α-cristobalite SiO2(101) with 4.9 single silanols per nm², etch step (*NH)SiF2(CH3) + HF(g) → *NH2 + SiF3(CH3)(g) (HF breaking the last Si-N back bond), 1.63 nm² cell
functional: HSE06-D3(BJ)//r²SCAN+rVV10
remark: r2SCAN+rVV10 missed its lab check on barriers
energy barrier from the adsorbed reactants to the transition state: 0.55 eV
relative TS energy (separated reactants = 0): 0.07 eV
E_a,rev (from adsorbed products): 1.01 eV
ΔE_overall (maximum of later-state minus earlier-state energy, incl. desorption): 0.55 eV

Ge(100)-(2×1), with one H on each dimer atom, etch step (*Ge)2GeI2 → the surface without it + GeI2(g) (GeI2 leaving; once the site has reacted with 1 HI), 1.28 nm² cell
functional: HSE06-D3(BJ)//r²SCAN+rVV10
remark: r2SCAN+rVV10 missed its lab check on barriers; the saddle may be that of another motion
ΔE‡: 1.90 eV
E_a,rev (from adsorbed products): 0.17 eV
ΔE_overall (maximum of later-state minus earlier-state energy, incl. desorption): 2.89 eV